First-principles data

| Crystal | Space group | Method | Remark | Result |
|---|---|---|---|---|
| Fm-3m Cu(110) on P63/mmc GaS(0001) | - | r2SCAN+rVV10 | this method failed a lab check: work of separation | work of separation 0.693 J/m² |
| film of OsSn on amorphous ZrO₂ | - | DFT-r2SCAN | a learned potential made the glass; this method failed a lab check: effective work function on HfO₂ | effective work function 4.41 eV |
| I4/mmm MoSi2(001) on F-43m AlP(110) | - | r2SCAN+rVV10 | - | shortest distance across 2.30 Å; interface dipole -0.281 eV |
| orthorhombic TaGa | Cmcm | DFT-r2SCAN | - | shear modulus 79 GPa; Young's modulus 207 GPa |
| cubic Ir(100) on orthorhombic KAuO₂(010) | - | r2SCAN+rVV10 with HSE06 band edges | this method failed a lab check: a barrier's change between two metals on one substrate | electron barrier 1.96 eV; hole barrier 0.937 eV |
| V on InP(001) | - | DFT-r2SCAN | - | interface energy -0.539 J/m² |
| hexagonal Sr(101̄0) on monoclinic Lu₂Si₂O₇(110) | - | r2SCAN+rVV10 with HSE06 band edges | this method failed a lab check: a barrier's change between two metals on one substrate | electron barrier 1.06 eV; hole barrier 5.66 eV |
| Si0.9375Sn0.0625/Si0.25Ge0.75 on Ge(001) | - | HSE06+SOC | - | electron barrier from the first layer into the second 0.552 eV; hole barrier from the first layer into the second -0.309 eV; theoretical first layer's gap 0.545 eV; theoretical second layer's gap 0.788 eV |
| tetragonal TaO₂(110) covered by hexagonal Ni₃N(101̄1) | - | r2SCAN+rVV10 | - | work of separation 2.28 J/m²; shortest distance across 1.90 Å; contact potential 0.987 eV |
| orthorhombic Mg₃Se₂S | Cmc2₁ | DFT-HSE06 | - | theoretical least direct gap 3.87 eV; theoretical band gap with spin-orbit coupling 3.79 eV |
| orthorhombic Ca₂Si(001) covered by cubic Co₂MnSi(211) | - | r2SCAN+rVV10 | - | shortest distance across 2.29 Å; interface dipole 1.57 eV |
| 2D heterostructure Bi₂Te₃/phosphorene | - | r2SCAN+rVV10 with HSE06 band edges | - | electron barrier from the lower sheet into the upper -1.19 eV |
| F-43m InP(110) on Fdd2 Ba3P4(110) | - | r2SCAN+rVV10 with HSE06 band edges | - | valence offset (film less substrate) -0.717 eV; conduction offset (film less substrate) -0.405 eV |
| C2/m Zn2V2O7(110) on P2/c GdTaO4(010) | - | r2SCAN+rVV10 with HSE06 band edges | 4f levels left out | valence offset (film less substrate) 0.463 eV; conduction offset (film less substrate) -1.69 eV |
| hexagonal Ti₃Al(0001) on trigonal BaMg₂Sb₂(0001) | - | r2SCAN+rVV10 with HSE06 band edges | this method failed a lab check: a barrier's change between two metals on one substrate | electron barrier 0.174 eV; hole barrier 0.992 eV |
| P-6m2 MoC(10-10) on P6222 CrSi2(10-10) | - | r2SCAN+rVV10 | - | shortest distance across 1.87 Å |